Calculated properties

r2SCAN meta-GGA gives GdRhBi (F-43m) a magnetization M of 2.53 Bohr magnetons per atom.